DFT results

compound & case & functional & remark & C_Q (e²qQ/h) of ¹¹⁵In [MHz] & electric field gradient asymmetry parameter \\
\hline
a-InGaZnO₄ obtained at a quenching rate of 3 K ps⁻¹ & In atom (with a share of the trapped electrons; neighbours O at 2.07, 2.10 and 2.36 Å; nearest metal In at 2.93 Å; 1.79 Å from the defect) at an O vacancy holding one H (charge -1; as H on metal; the missing O was bonded to 2 In and 1 Zn; nearest metals In at 1.8 Å, In at 1.8 Å, Zn at 2.0 Å, Ga at 3.0 Å and Ga at 3.4 Å) & LAK on r²SCAN geometries & such values missed their lab check, which had only other elements; a learned potential made the glass; metals trap two of the electrons, and in HSE06 such forms are almost never as stable as charge +1 & 390 & 0.76 \\